We ran HSE06 on r2SCAN geometries on an In atom (bonded to 6 O; 2.73 Å from the defect) at interstitial H (charge +1; as a hydroxyl; nearest metals In at 2.5 Å, In at 2.7 Å, In at 2.7 Å, In at 2.8 Å and In at 2.9 Å) in non-crystalline In-Ga oxide of metal composition In:Ga = 2:1 (remark: such values missed their lab check, which had only other elements; a learned potential made the glass) and found that its quadrupole coupling C_Q of ¹¹⁵In is -259 MHz.